C16H18S2 [P-1] | r2SCAN+rVV10 shifted to the HSE06 gap | onset of direct absorption at 1 per μm: 4.42 eV | calculated onset above band gap: 0.25 eV | onset of direct absorption at 10 per μm: 4.61 eV | direct absorption at 589 nm: 0.00 per μm | efficiency of an ideal solar cell 0.5 μm thick by direct absorption: 0.0 %
CsPb2BiBr8 [P2/m] | r2SCAN+rVV10 shifted to the HSE06 gap | onset of direct absorption at 1 per μm: 3.15 eV | calculated onset above band gap: 0.25 eV | onset of direct absorption at 10 per μm: 3.44 eV | direct absorption at 589 nm: 0.00 per μm | efficiency of an ideal solar cell 0.5 μm thick by direct absorption: 2.8 %
C20H32O6 [C2] | r2SCAN+rVV10 shifted to the HSE06 gap | onset of direct absorption at 1 per μm: 5.59 eV | calculated onset above band gap: 0.08 eV | onset of direct absorption at 10 per μm: 5.61 eV | direct absorption at 589 nm: 0.00 per μm | efficiency of an ideal solar cell 0.5 μm thick by direct absorption: 0.0 %
tin(IV) fluoride [I4_1/a] | r2SCAN shifted to the HSE06 gap | onset of direct absorption at 1 per μm: 5.80 eV | calculated onset above band gap: 0.06 eV | onset of direct absorption at 10 per μm: 6.50 eV | direct absorption at 589 nm: 0.00 per μm | efficiency of an ideal solar cell 0.5 μm thick by direct absorption: 0.0 %
Tl3MnBr5 [I4/mcm] | r2SCAN+U+rVV10 shifted to the HSE06 gap | onset of direct absorption at 1 per μm: 3.59 eV | calculated onset above band gap: 0.03 eV | onset of direct absorption at 10 per μm: 4.14 eV | direct absorption at 589 nm: 0.00 per μm | efficiency of an ideal solar cell 0.5 μm thick by direct absorption: 0.8 %
RbAgPb2Br6 [R3] | r2SCAN+rVV10 shifted to the HSE06 gap | onset of direct absorption at 1 per μm: 3.46 eV | calculated onset above band gap: 0.12 eV | onset of direct absorption at 10 per μm: 3.68 eV | direct absorption at 589 nm: 0.00 per μm | efficiency of an ideal solar cell 0.5 μm thick by direct absorption: 1.4 %
copper diselenite [C2/c] | r2SCAN+rVV10 shifted to the HSE06 gap | onset of direct absorption at 1 per μm: 3.73 eV | calculated onset above band gap: 0.05 eV | onset of direct absorption at 10 per μm: 3.82 eV | direct absorption at 589 nm: 0.00 per μm | efficiency of an ideal solar cell 0.5 μm thick by direct absorption: 0.5 %
CsK5I6 [C2/m] | r2SCAN shifted to the HSE06 gap + spin-orbit coupling | onset of direct absorption at 1 per μm: 4.70 eV | calculated onset above band gap: 0.05 eV | onset of direct absorption at 10 per μm: 5.58 eV | direct absorption at 589 nm: 0.00 per μm | efficiency of an ideal solar cell 0.5 μm thick by direct absorption: 0.0 %
sodium hexafluorostannate [P4_2/mnm] | r2SCAN shifted to the HSE06 gap | onset of direct absorption at 1 per μm: 8.03 eV | calculated onset above band gap: 0.36 eV | onset of direct absorption at 10 per μm: 8.43 eV | direct absorption at 589 nm: 0.00 per μm | efficiency of an ideal solar cell 0.5 μm thick by direct absorption: 0.0 %
Tl2CuF4 [I4/mmm] | r2SCAN shifted to the HSE06 gap | onset of direct absorption at 1 per μm: 4.14 eV | calculated onset above band gap: 0.57 eV | onset of direct absorption at 10 per μm: 4.26 eV | direct absorption at 589 nm: 0.00 per μm | efficiency of an ideal solar cell 0.5 μm thick by direct absorption: 0.0 %
cesium tetrafluoroaluminate [P-62m] | r2SCAN shifted to the HSE06 gap | onset of direct absorption at 1 per μm: 9.56 eV | calculated onset above band gap: 0.23 eV | onset of direct absorption at 10 per μm: 10.92 eV | direct absorption at 589 nm: 0.00 per μm | efficiency of an ideal solar cell 0.5 μm thick by direct absorption: 0.0 %
Li3NiOF3 [P4/mmm] | r2SCAN+U shifted to the HSE06 gap | onset of direct absorption at 1 per μm: 5.02 eV | calculated onset above band gap: 0.41 eV | onset of direct absorption at 10 per μm: 5.26 eV | direct absorption at 589 nm: 0.00 per μm | efficiency of an ideal solar cell 0.5 μm thick by direct absorption: 0.0 %
copper(II) hypophosphite [P2_1/c] | r2SCAN+rVV10 shifted to the HSE06 gap | onset of direct absorption at 1 per μm: 4.67 eV | calculated onset above band gap: 0.46 eV | onset of direct absorption at 10 per μm: 4.73 eV | direct absorption at 589 nm: 0.00 per μm | efficiency of an ideal solar cell 0.5 μm thick by direct absorption: 0.0 %
ordered Ba1.5Ca0.5CoO4 [P-3m1] | r2SCAN+U shifted to the HSE06 gap | onset of direct absorption at 1 per μm: 3.19 eV | calculated onset above band gap: 0.07 eV | onset of direct absorption at 10 per μm: 3.32 eV | direct absorption at 589 nm: 0.00 per μm | efficiency of an ideal solar cell 0.5 μm thick by direct absorption: 2.9 %
Zn3Al4Cr2O12 [C2/m] | r2SCAN+U shifted to the HSE06 gap | onset of direct absorption at 1 per μm: 5.63 eV | calculated onset above band gap: 0.45 eV | onset of direct absorption at 10 per μm: 6.43 eV | direct absorption at 589 nm: 0.00 per μm | efficiency of an ideal solar cell 0.5 μm thick by direct absorption: 0.0 %
KAgHfF6 [P312] | r2SCAN shifted to the HSE06 gap | onset of direct absorption at 1 per μm: 7.59 eV | calculated onset above band gap: 2.23 eV | onset of direct absorption at 10 per μm: 7.67 eV | direct absorption at 589 nm: 0.00 per μm | efficiency of an ideal solar cell 0.5 μm thick by direct absorption: 0.0 %
Ba2O(SO4) [C2/m] | r2SCAN shifted to the HSE06 gap | onset of direct absorption at 1 per μm: 5.72 eV | calculated onset above band gap: 0.77 eV | onset of direct absorption at 10 per μm: 6.40 eV | direct absorption at 589 nm: 0.00 per μm | efficiency of an ideal solar cell 0.5 μm thick by direct absorption: 0.0 %
C6H8Br2HgN2 [P-1] | r2SCAN+rVV10 shifted to the HSE06 gap | onset of direct absorption at 1 per μm: 3.97 eV | calculated onset above band gap: 0.15 eV | onset of direct absorption at 10 per μm: 4.29 eV | direct absorption at 589 nm: 0.00 per μm | efficiency of an ideal solar cell 0.5 μm thick by direct absorption: 0.0 %
Li2HfBr6 [P-31c] | r2SCAN+rVV10 shifted to the HSE06 gap | onset of direct absorption at 1 per μm: 4.47 eV | calculated onset above band gap: 0.15 eV | onset of direct absorption at 10 per μm: 4.61 eV | direct absorption at 589 nm: 0.00 per μm | efficiency of an ideal solar cell 0.5 μm thick by direct absorption: 0.0 %
CaGe(PO4)2 [C2/m] | r2SCAN shifted to the HSE06 gap | onset of direct absorption at 1 per μm: 6.80 eV | calculated onset above band gap: 0.53 eV | onset of direct absorption at 10 per μm: 7.54 eV | direct absorption at 589 nm: 0.00 per μm | efficiency of an ideal solar cell 0.5 μm thick by direct absorption: 0.0 %
Tl2SnTeO6 [P-31c] | r2SCAN+rVV10 shifted to the HSE06 gap | onset of direct absorption at 1 per μm: 3.42 eV | calculated onset above band gap: 0.44 eV | onset of direct absorption at 10 per μm: 3.57 eV | direct absorption at 589 nm: 0.00 per μm | efficiency of an ideal solar cell 0.5 μm thick by direct absorption: 1.5 %
K2LiAlP2 [Ibam] | r2SCAN shifted to the HSE06 gap | onset of direct absorption at 1 per μm: 3.10 eV | calculated onset above band gap: 0.46 eV | onset of direct absorption at 10 per μm: 3.35 eV | direct absorption at 589 nm: 0.00 per μm | efficiency of an ideal solar cell 0.5 μm thick by direct absorption: 2.9 %
AgGaP2O7 [P2_1/c] | r2SCAN shifted to the HSE06 gap | onset of direct absorption at 1 per μm: 5.90 eV | calculated onset above band gap: 0.96 eV | onset of direct absorption at 10 per μm: 7.59 eV | direct absorption at 589 nm: 0.00 per μm | efficiency of an ideal solar cell 0.5 μm thick by direct absorption: 0.0 %
Fr2CoS2 [Ibam] | r2SCAN+rVV10 shifted to the HSE06 gap | onset of direct absorption at 1 per μm: 3.13 eV | calculated onset above band gap: 0.01 eV | onset of direct absorption at 10 per μm: 3.19 eV | direct absorption at 589 nm: 0.00 per μm | efficiency of an ideal solar cell 0.5 μm thick by direct absorption: 3.2 %
C6H6ClN5 [P21] | r2SCAN+rVV10 shifted to the HSE06 gap | onset of direct absorption at 1 per μm: 3.95 eV | calculated onset above band gap: 0.02 eV | onset of direct absorption at 10 per μm: 4.05 eV | direct absorption at 589 nm: 0.00 per μm | efficiency of an ideal solar cell 0.5 μm thick by direct absorption: 0.0 %
KV4(P4O13)(PO4)(P2O7) [P-1] | r2SCAN+U shifted to the HSE06 gap | onset of direct absorption at 1 per μm: 3.34 eV | calculated onset above band gap: 0.06 eV | onset of direct absorption at 10 per μm: 5.37 eV | direct absorption at 589 nm: 0.00 per μm | efficiency of an ideal solar cell 0.5 μm thick by direct absorption: 1.9 %
NaAcSe2 [I4_1/amd] | r2SCAN+rVV10 shifted to the HSE06 gap | onset of direct absorption at 1 per μm: 3.40 eV | calculated onset above band gap: 0.35 eV | onset of direct absorption at 10 per μm: 3.63 eV | direct absorption at 589 nm: 0.00 per μm | efficiency of an ideal solar cell 0.5 μm thick by direct absorption: 1.7 %
HgSnCl4 [C2/c] | r2SCAN+rVV10 shifted to the HSE06 gap | onset of direct absorption at 1 per μm: 3.59 eV | calculated onset above band gap: 0.18 eV | onset of direct absorption at 10 per μm: 3.91 eV | direct absorption at 589 nm: 0.00 per μm | efficiency of an ideal solar cell 0.5 μm thick by direct absorption: 0.9 %
LaInMo2O8 [P-3m1] | r2SCAN+U shifted to the HSE06 gap | onset of direct absorption at 1 per μm: 4.08 eV | calculated onset above band gap: 0.02 eV | onset of direct absorption at 10 per μm: 4.40 eV | direct absorption at 589 nm: 0.00 per μm | efficiency of an ideal solar cell 0.5 μm thick by direct absorption: 0.0 %
C2H8NNaO6P2 [P-1] | r2SCAN+rVV10 shifted to the HSE06 gap | onset of direct absorption at 1 per μm: 7.61 eV | calculated onset above band gap: 0.39 eV | onset of direct absorption at 10 per μm: 8.47 eV | direct absorption at 589 nm: 0.00 per μm | efficiency of an ideal solar cell 0.5 μm thick by direct absorption: 0.0 %
NH4(HF)4F [I4_1/a] | r2SCAN+rVV10 shifted to the HSE06 gap | onset of direct absorption at 1 per μm: 9.93 eV | calculated onset above band gap: 0.08 eV | onset of direct absorption at 10 per μm: 10.58 eV | direct absorption at 589 nm: 0.00 per μm | efficiency of an ideal solar cell 0.5 μm thick by direct absorption: 0.0 %
Cu2Ti3O8 [C2/m] | r2SCAN shifted to the HSE06 gap | onset of direct absorption at 1 per μm: 3.74 eV | calculated onset above band gap: 0.14 eV | onset of direct absorption at 10 per μm: 4.17 eV | direct absorption at 589 nm: 0.00 per μm | efficiency of an ideal solar cell 0.5 μm thick by direct absorption: 0.4 %